DFT results

[HSE06] MnFeB3 in Cmcm, (001) surface, 7.4 Å film: electronic density of states near the Fermi level (within about 0.2 eV) = 0.194 states/eV per atom, DOS spin polarization near EF = 8.34 %, highest spin magnetic moment among all atomic sites = 3.381 Bohr magnetons
[PBEsol] Ta2NbP3, (10-10)-oriented film, ~10 Å thick ({11-20} of the parent hexagonal lattice), outermost Ta replaced by Ti: electronic density of states near the Fermi level (within about 0.2 eV) = 0.671 states/eV per atom
[GAM] CoTeI in Pmmn, #59, nanosheet, 1-layer-thick film: electronic density of states near the Fermi level (within about 0.2 eV) = 0.535 states/eV per atom
[v2-sregTM] GaGe2Sb in I-42d, #122: electronic density of states near the Fermi level (within about 0.2 eV) = 0.015 states/eV per atom
[LDA] hexagonal C40 titanium disilicide, (0001) facet, slab thickness = 10.9 Å: electronic density of states near the Fermi level (within about 0.2 eV) = 0.482 states/eV per atom
[BLYP] SrPtAuSn2 in P4/nmm, (100) surface, 9.4 Å film (remark: doubtful): electronic density of states near the Fermi level (within about 0.2 eV) = 0.532 states/eV per atom
[PBEsol] Zr2Rh2In in P4/mbm, #127, (1 0 0) facet, slab thickness = 11.2 Å: electronic density of states near the Fermi level (within about 0.2 eV) = 0.565 states/eV per atom
[v2-sregTM] ZrIr2Si in Cmcm, #63, (0 0 1) facet, slab thickness = 13.8 Å: electronic density of states near the Fermi level (within about 0.2 eV) = 0.670 states/eV per atom
[PBEsol] Fe2CoNi4 in I4/mmm, #139, (1 1 0) facet, slab thickness = 7.0 Å: electronic density of states near the Fermi level (within about 0.2 eV) = 1.312 states/eV per atom, DOS spin polarization near EF = -69.79 %, highest spin magnetic moment among all atomic sites = 2.925 Bohr magnetons
[r2SCAN] LaAg2Zn2, (100) film, about 8 Å thick (on the ordered crystal's own axes), with Hg for the outermost Ag (remark: doubtful): electronic density of states near the Fermi level (within about 0.2 eV) = 0.652 states/eV per atom
[PBEsol] ordered GaAs0.5Sb0.5 in P21, #4: electronic density of states near the Fermi level (within about 0.2 eV) = 0.384 states/eV per atom
[PBEsol] La2IrPd in Amm2, #38, (0 1 0) facet, slab thickness = 3.9 Å: electronic density of states near the Fermi level (within about 0.2 eV) = 0.776 states/eV per atom
[r2SCAN] Mg5YAg6 in P2/m, #10, (0 0 1) facet, slab thickness = 7.1 Å (remark: doubtful): electronic density of states near the Fermi level (within about 0.2 eV) = 0.557 states/eV per atom
[HSE06] Ag2Al in P21/m, (010) surface, 6.0 Å film: electronic density of states near the Fermi level (within about 0.2 eV) = 0.249 states/eV per atom
[HSE06] MgLu2Ge2 in P4/mbm, #127, (1 0 0) facet, slab thickness = 14.1 Å: electronic density of states near the Fermi level (within about 0.2 eV) = 0.211 states/eV per atom
[HSE06] MgPt2Al in I4/mmm, #139, (1 0 0) facet, slab thickness = 10.2 Å: electronic density of states near the Fermi level (within about 0.2 eV) = 0.342 states/eV per atom
[r2SCAN] WPt5 in R32, #155, (10-10) facet, slab thickness = 8.3 Å: electronic density of states near the Fermi level (within about 0.2 eV) = 0.787 states/eV per atom
[HSE06] Au3Ag3Ga in P63/m, #176, (10-11) facet, slab thickness = 7.6 Å: electronic density of states near the Fermi level (within about 0.2 eV) = 0.348 states/eV per atom
[vdW-DF-C09] SrMg4Ag2 in P42/mnm, #136, (0 0 1) facet, slab thickness = 4.6 Å (remark: doubtful): electronic density of states near the Fermi level (within about 0.2 eV) = 0.481 states/eV per atom
[MVS] RhPd8 in I4/mmm, #139: electronic density of states near the Fermi level (within about 0.2 eV) = 2.246 states/eV per atom
[SOGGA] MnCoPtGa, (110)-oriented film, ≈8 Å thick, Co → Ir substitution at the outermost Co sites: electronic density of states near the Fermi level (within about 0.2 eV) = 0.546 states/eV per atom, DOS spin polarization near EF = 7.77 %, highest spin magnetic moment among all atomic sites = 3.661 Bohr magnetons
[r2SCAN] TiNb3CN3 in R3m, #160: electronic density of states near the Fermi level (within about 0.2 eV) = 0.334 states/eV per atom
[rev-vdW-DF2] La2PdZn in P21/m, #11, (1 0 0) facet, slab thickness = 11.1 Å: electronic density of states near the Fermi level (within about 0.2 eV) = 1.125 states/eV per atom
[PBEsol] HfNiGa in P-62m, #189, (10-10) facet, slab thickness = 5.9 Å: electronic density of states near the Fermi level (within about 0.2 eV) = 1.040 states/eV per atom
[optB88-vdW] FePdSb4 in P21/c, #14, (0 0 1) facet, slab thickness = 9.6 Å: electronic density of states near the Fermi level (within about 0.2 eV) = 0.525 states/eV per atom
[r2SCAN] TiMo8 in I4/mmm, #139: electronic density of states near the Fermi level (within about 0.2 eV) = 0.493 states/eV per atom
[SG4] CaAg2TeSe4 in Imma, (110) surface, 14.1 Å film: electronic density of states near the Fermi level (within about 0.2 eV) = 0.182 states/eV per atom
[PBEsol] TiNbFe4 in P-3m1, #164, (10-10) facet, slab thickness = 12.1 Å (remark: doubtful): electronic density of states near the Fermi level (within about 0.2 eV) = 1.261 states/eV per atom, DOS spin polarization near EF = -12.33 %, highest spin magnetic moment among all atomic sites = 2.129 Bohr magnetons
[HSE06] HfCoPt2 in I4/mmm, #139: electronic density of states near the Fermi level (within about 0.2 eV) = 0.306 states/eV per atom, DOS spin polarization near EF = -5.48 %, highest spin magnetic moment among all atomic sites = 2.225 Bohr magnetons
[r2SCAN] Ti5CrRh4 in P4/mmm, #123, (1 1 0) facet, slab thickness = 6.3 Å (remark: doubtful): electronic density of states near the Fermi level (within about 0.2 eV) = 0.776 states/eV per atom
[HSE06] Hf6Sn2Ge, (10-10)-oriented film, approximately 13 Å thick, indexed in the ordered unit cell, with Pb on the outermost Sn sites: electronic density of states near the Fermi level (within about 0.2 eV) = 0.512 states/eV per atom
[optB88-vdW] SrMg2Rh2 in P4/mbm, (100) surface, 7.8 Å film: electronic density of states near the Fermi level (within about 0.2 eV) = 0.669 states/eV per atom